Meep, on r²SCAN with the gap of HSE06 predicts that Y2Mn2O7 (Fd-3m) (gap: HSE06, wavelength: 288, period: 100, width: 30, height: 150) has a wire-grid extinction ratio at 288 nm of 30.4 dB and a wire-grid transmittance at 288 nm of 54 %.